Simulation summary

According to HSE06 hybrid DFT, orthorhombic MnTlBr3 [No. 62] has a calculated least direct gap of 3.88 eV and a calculated band gap with spin-orbit coupling of 3.00 eV.
According to HSE06 hybrid DFT, rhombohedral NpPa2O7 [No. 166] has a calculated least direct gap of 3.18 eV.
According to HSE06 hybrid DFT, K3Li2PtF9 [P-3m1] has a calculated least direct gap of 4.87 eV, a calculated band gap with spin-orbit coupling of 4.67 eV and a calculated least direct gap with spin-orbit coupling of 4.68 eV.
According to r2SCAN meta-GGA, Mg6Sn2Ge [Immm] has a calculated least direct gap of 0.48 eV and a calculated band gap with spin-orbit coupling of 0.22 eV.